Calculated properties

DFT-PBE gives tetragonal Sr<sub>2</sub>TiMnO<sub>6</sub> (space group P4/mmm) (at a pressure of 12 GPa) (remark: not the ground state; doubtful) a density of states within about 0.2 eV of the Fermi energy of 0.050 states/eV per atom and an electron spin polarization in an energy window around E<sub>F</sub> of 99.15 %.

optB86b-vdW gives VTaC2 (space group R-3m) (+1% biaxial strain in the (0001) plane, other dimensions held) a density of states within about 0.2 eV of the Fermi energy of 0.442 states/eV per atom and a ⟨v<sub>F</sub>⟩ of 4.626 10⁵ m/s.

DFT-PBEsol gives orthorhombic ordered Zr<sub>0.5</sub>Ti<sub>0.5</sub>Si<sub>2</sub> (space group F222) a density of states within about 0.2 eV of the Fermi energy of 0.351 states/eV per atom.

DFT-PBEsol gives trigonal copper aluminum oxide (space group P3m1) (remark: doubtful) a density of states within about 0.2 eV of the Fermi energy of 0.238 states/eV per atom.

DFT-PBE gives cubic V<sub>3</sub>Ni (space group Pm-3n) a density of states within about 0.2 eV of the Fermi energy of 1.387 states/eV per atom.

rSCAN gives TaW2CN2 (space group P3m1) a density of states within about 0.2 eV of the Fermi energy of 0.306 states/eV per atom.

DFT (LDA) gives tetragonal TiNbN<sub>2</sub> (space group I4<sub>1</sub>/amd) a density of states within about 0.2 eV of the Fermi energy of 0.453 states/eV per atom.

rSCAN predicts that orthorhombic NbOTe (space group Pmn2<sub>1</sub>) (at a pressure of 5 GPa) has a density of states within about 0.2 eV of the Fermi energy of 0.583 states/eV per atom.

DFT-PBEsol predicts that Heusler MnFe<sub>2</sub>Si has a density of states within about 0.2 eV of the Fermi energy of 1.003 states/eV per atom, a ⟨v<sub>F</sub>⟩ of 1.307 10⁵ m/s, an electron spin polarization in an energy window around E<sub>F</sub> of 98.06 %, an elastic stiffness c11 of 289.3 GPa, an elastic stiffness c12 of 253.0 GPa and an elastic stiffness c44 of 185.3 GPa.

DFT-PBEsol gives half-Heusler LiInSn (remark: doubtful) a density of states within about 0.2 eV of the Fermi energy of 0.065 states/eV per atom.

DFT (LDA) predicts that tetragonal Li<sub>4</sub>VO<sub>4</sub> (space group I-4) has a density of states within about 0.2 eV of the Fermi energy of 0.516 states/eV per atom, an electron spin polarization in an energy window around E<sub>F</sub> of 92.99 % and a largest local magnetic moment (spin contribution) of 0.768 Bohr magnetons.

PBE+D3(BJ) gives hexagonal zirconium trichloride (space group P6<sub>3</sub>/mcm) (biaxial ε<sub>∥</sub> = -3.6%, (10-10) plane) (remark: doubtful: the average over energy may be far from the value at the Fermi level itself, and can even change the other way) a density of states within about 0.2 eV of the Fermi energy of 0.358 states/eV per atom.

DFT-PBE gives hexagonal NbSiC<sub>2</sub> (space group P6<sub>3</sub>mc) a density of states within about 0.2 eV of the Fermi energy of 0.424 states/eV per atom.

DFT (LDA) predicts that a 2D sheet of TaSnS<sub>2</sub>Se<sub>2</sub> has a density of states within about 0.2 eV of the Fermi energy of 0.410 states/eV per atom.

DFT-PBEsol gives tetragonal TiVC<sub>2</sub> (space group P4/mmm) a density of states within about 0.2 eV of the Fermi energy of 0.411 states/eV per atom, a ⟨v<sub>F</sub>⟩ of 4.461 10⁵ m/s, a G<sub>H</sub> of 213.6 GPa, an E<sub>VRH</sub> of 516.7 GPa, an elastic stiffness c11 of 567.7 GPa and an elastic stiffness c12 of 191.4 GPa.

DFT (r2SCAN) gives rhombohedral TiTaCSi (space group R3m) (at a pressure of 6 GPa) a density of states within about 0.2 eV of the Fermi energy of 0.530 states/eV per atom and a ⟨v<sub>F</sub>⟩ of 4.799 10⁵ m/s.

SCAN predicts that hexagonal tantalum nitride (space group P6<sub>3</sub>/mmc) (in the MoN lattice) has a density of states within about 0.2 eV of the Fermi energy of 0.249 states/eV per atom.

DFT (LDA) predicts that tetragonal Mn<sub>3</sub>Ag<sub>2</sub>Cu<sub>5</sub> (space group P4/mmm) (biaxial ε<sub>∥</sub> = +1.6%, (001) plane) has a density of states within about 0.2 eV of the Fermi energy of 0.666 states/eV per atom, an electron spin polarization in an energy window around E<sub>F</sub> of -59.38 % and a largest local magnetic moment (spin contribution) of 3.191 Bohr magnetons.

DFT (LDA) gives monoclinic MnFeCo<sub>2</sub> (space group P2/m) a density of states within about 0.2 eV of the Fermi energy of 1.027 states/eV per atom, a ⟨v<sub>F</sub>⟩ of 2.662 10⁵ m/s, an electron spin polarization in an energy window around E<sub>F</sub> of -4.07 % and a largest local magnetic moment (spin contribution) of 2.650 Bohr magnetons.

DFT (LDA) predicts that B2 NiGa (space group Pm-3m) has a density of states within about 0.2 eV of the Fermi energy of 0.456 states/eV per atom, a ⟨v<sub>F</sub>⟩ of 6.729 10⁵ m/s, a polarization-averaged intraband plasma energy of 7.057 eV and a ⟨ρλ⟩ (orientational average) of 7.196 10⁻¹⁶ Ω m².

WC gives tetragonal CdBeTiPb<sub>2</sub> (space group P4/nmm) (remark: doubtful) a density of states within about 0.2 eV of the Fermi energy of 0.781 states/eV per atom.

DFT (LDA) predicts that trigonal Ge<sub>3</sub>Si<sub>2</sub>C (space group P3m1) has a density of states within about 0.2 eV of the Fermi energy of 0.084 states/eV per atom.

DFT (r2SCAN) predicts that triclinic MnIrB<sub>2</sub>P<sub>2</sub> (space group P1) (at a pressure of 6 GPa) (remark: doubtful: the cells may differ in a second way, such as a distortion that only some of them made, so their differences needn't come from the stated change) has a density of states within about 0.2 eV of the Fermi energy of 0.109 states/eV per atom.

DFT (LDA) gives monoclinic ordered Zr<sub>0.5</sub>Ti<sub>0.5</sub>PdSi<sub>2</sub> (space group Pm) ((100) biaxial strain, ε<sub>∥</sub> = +2%, ε<sub>⊥</sub> = 0) a density of states within about 0.2 eV of the Fermi energy of 0.322 states/eV per atom.

GFN1-xTB (tight binding) predicts that Si3CGe2 (space group Imm2) (-1% uniaxial strain along [010]) has a density of states within about 0.2 eV of the Fermi energy of 0.053 states/eV per atom, a strain energy of 0.878 meV per atom and a uniaxial stress σ (positive in tension) of -1.539 GPa.

DFT-PBE gives A15 Nb3Sn (space group Pm-3n) a density of states within about 0.2 eV of the Fermi energy of 1.479 states/eV per atom.

DFT-PBEsol predicts that tetragonal Ti<sub>2</sub>V<sub>2</sub>Mn<sub>2</sub>FeCo (space group P4mm) ([001] axis strained uniaxially by -1%) has a density of states within about 0.2 eV of the Fermi energy of 0.638 states/eV per atom, an electron spin polarization in an energy window around E<sub>F</sub> of 25.51 %, a largest local magnetic moment (spin contribution) of 0.517 Bohr magnetons, a strain energy of 1.318 meV per atom and a uniaxial stress σ (positive in tension) of -3.385 GPa.

DFT (r2SCAN) gives rhombohedral ordered Hf<sub>0.25</sub>Ti<sub>0.75</sub>N (space group R-3m) ([0001] axis strained uniaxially by -1%) a density of states within about 0.2 eV of the Fermi energy of 0.376 states/eV per atom, a strain energy of 1.353 meV per atom and a uniaxial stress σ (positive in tension) of -4.114 GPa.

DFT-PBE predicts that monoclinic Na<sub>2</sub>H<sub>2</sub>AsCl (space group Pm) (in the Na<sub>2</sub>H<sub>2</sub>PCl lattice) (remark: doubtful) has a density of states within about 0.2 eV of the Fermi energy of 0.070 states/eV per atom.

DFT (LDA) gives D023 zirconium trialuminide (space group I4/mmm) (at a pressure of 15 GPa) a density of states within about 0.2 eV of the Fermi energy of 0.252 states/eV per atom.

PBE+D3(BJ) gives monoclinic PdNb<sub>2</sub>S<sub>3</sub>Se<sub>3</sub> (space group Cm) ([010] axis strained uniaxially by -1.6%) a density of states within about 0.2 eV of the Fermi energy of 0.191 states/eV per atom, a strain energy of 2.675 meV per atom and a uniaxial stress σ (positive in tension) of -2.411 GPa.

DFT (r2SCAN) predicts that tetragonal ZrTaCN (space group P4/mmm) ([001] axis strained uniaxially by +1.6%) has a density of states within about 0.2 eV of the Fermi energy of 0.332 states/eV per atom, a ⟨v<sub>F</sub>⟩ of 8.648 10⁵ m/s, a strain energy of 4.610 meV per atom and a uniaxial stress σ (positive in tension) of 8.272 GPa.